Computed values

| crystal | symmetry | case | method | remark | result |
|---|---|---|---|---|---|
| Ti2CuAl3 | R-3m | - | r²SCAN | - | volume 15.1 Å³ per atom |
| ZrSn2O4 | P21/c | - | HSE06 | - | calculated minimum direct band gap 1.34 eV |
| Ga2Al2SiSb2Te | C2 | - | r2SCAN+rVV10 | - | heat of formation -0.19 eV atom⁻¹ |
| Rb2MnTeO6 | #164 | - | r2SCAN+U | - | net magnetization 0.00 Bohr magnetons per atom |
| Th7Co4Ge2Si7 | #65 | - | r²SCAN | the magnetic order is undecided | net magnetization 0.18 Bohr magnetons per atom |
| Cu3SiSe4 | #121 | - | r2SCAN+rVV10 | - | heat of formation -0.35 eV atom⁻¹ |
| La4Si3 | #220 | (321) surface | r2SCAN+rVV10 | - | surface energy 1.16 J/m2 |
| La5InN4 | #194 | (21-30) surface | r²SCAN | - | surface energy 0.86 J/m2 |